Computed values

[r²SCAN] amorphous In-Zn oxide (In:Zn = 2:1), Zn atom (bonded to 4 O at 1.95 to 2.03 Å), defect-free, quenched sample 3 (remark: such values missed their lab check; a learned potential made the glass): quadrupole coupling C_Q of ⁶⁷Zn = -8.2 MHz, field-gradient asymmetry η = 0.82
[HSE06 on r²SCAN geometries] amorphous In-Zn-O with In:Zn = 1:5, Zn atom (bonded to 4 O at 1.91 to 2.06 Å), defect-free, quenched sample 5 (remark: such values missed their lab check; a learned potential made the glass): quadrupole coupling C_Q of ⁶⁷Zn = 16.6 MHz
[LAK on r²SCAN geometries] amorphous In-Ga-Zn oxide (In:Ga:Zn = 1:3:6), Zn atom (with a share of the trapped electrons; neighbours O at 2.00, 2.02 and 2.05 Å; nearest metal Zn at 2.53 Å; 1.69 Å from the defect) at an O vacancy (charge 0; the missing O was bonded to 1 Ga and 3 Zn; nearest metals Zn at 1.7 Å, Zn at 1.7 Å, Zn at 1.9 Å, Ga at 2.1 Å and Ga at 3.3 Å) (remark: such values missed their lab check; a learned potential made the glass): quadrupole coupling C_Q of ⁶⁷Zn = -13.3 MHz, field-gradient asymmetry η = 0.66
[LAK on r²SCAN geometries] amorphous Ga-Zn-O with Ga:Zn = 2:1, Zn atom (bonded to 4 O; 2.98 Å from the defect) at interstitial H (charge -1; as a hydroxyl; nearest metals Ga at 2.4 Å, Ga at 2.6 Å, Ga at 2.9 Å, Zn at 3.0 Å and Ga at 3.1 Å) (remark: such values missed their lab check; a learned potential made the glass; metals trap two of the electrons): quadrupole coupling C_Q of ⁶⁷Zn = 20.6 MHz